At the HSE06 on r2SCAN geometries level, 4H-SiC (P63mc) with Tl on 2.78% of the C sites (1.3×10²¹ cm⁻³) (periodic array of neutral dopants, site beside 4 Si (hexagonal), at the undoped r2SCAN lattice, site symmetry 3m, no spin-orbit coupling) (remark: not checked against measurements; another form is close in energy, and other methods may prefer it) shows a doping-induced shift of the lowest sublevel of the split Ec (minority spin, ↓) of -0.005 eV, a spectral weight of the lowest level of the split conduction band edge (minority spin) of 69 %, a shift of the second-lowest minority-spin CBM-derived level upon doping of 0.155 eV and a spectral weight of the second-lowest minority-spin level derived from the conduction-band edge of 18 %.
According to LAK on r2SCAN geometries, cubic BN (F-43m) with Se on 6.25% of the N sites (5.3×10²¹ cm⁻³) (periodic array of neutral dopants, at the undoped r2SCAN lattice, no spin-orbit coupling) (remark: not checked against measurements) has a doping-induced shift of the lowest level of the split conduction band edge of -1.041 eV, a spectral weight carried by the lowest level arising from the conduction-band-edge splitting of 31 %, a ΔE of the second-lowest split CBM level (doped minus undoped) of -0.211 eV and a spectral weight of the second-lowest sublevel of the split CBM of 66 %.
At the LAK on r2SCAN+rVV10 geometries level, 2H-MoTe2 (P63/mmc) with F on 6.25% of the Te sites (1.6×10²¹ cm⁻³) (bulk layered crystal, periodic array of neutral dopants, at the undoped r2SCAN+rVV10 lattice, site symmetry 3m, no spin-orbit coupling) (remark: not checked against measurements; another form is close in energy, and other methods may prefer it) shows a doping-induced shift of the lowest majority-spin CBM sublevel of -1.308 eV, a spectral weight of the lowest majority-spin level of the split conduction band minimum of 11 %, a shift ΔE of the second-lowest CBM-derived majority-spin level upon doping of 0.158 eV, a w2 of the split conduction band minimum (majority spin) of 51 %, a ΔE on doping of the third-lowest level into which the CB edge splits, majority spin of 0.417 eV and a spectral weight of the third-lowest CBM-derived level (majority spin) of 13 %.
At the r2SCAN level, tellurium-doped AlAs (F-43m) with a dopant concentration of 6.8×10²⁰ atoms/cm³ (3.12% of the arsenic replaced) (neutral dopants in a periodic supercell, undoped r2SCAN lattice parameters, without SOC) (remark: not checked against measurements) shows a doping-induced shift of the lowest level of the split conduction band edge of -0.150 eV, a spectral weight carried by the lowest level arising from the conduction-band-edge splitting of 33 %, a ΔE of the second-lowest split CBM level (doped minus undoped) of 0.000 eV and a spectral weight of the second-lowest sublevel of the split CBM of 67 %.